Simulation summary

Calculations on a neutral vacant Bi site (site 1 of 2) in trigonal In$_3$SbBi$_2$ (P3m1, no. 156) (periodic cell with 24 atoms) with PBEsol yield an electronic density of states near the Fermi level (within about 0.4 eV) of 0.286 states/eV per atom.
With PET-OMat-S (machine-learned potential), we obtain for tetragonal InAl$_4$ (I4/mmm, no. 139) a min. optical phonon freq. at Γ (imag. as negative) of 32.49 cm^-1.
Calculations on the (10-10) surface of α-NiS (P63/mmc) (8.8 Å film) with PBEsol yield a mean distance to the closest neighbouring atom of 2.301 angstrom, a film thickness measured between the outermost atomic centers of 7.710 angstrom and a closest atom–atom distance of 2.286 angstrom.
Calculations on a (100)-oriented surface of monoclinic Ti$_5$VN$_6$ (C2/m, no. 12) (12.6 Å thick layer) with PBEsol yield a WF of 3.06 eV.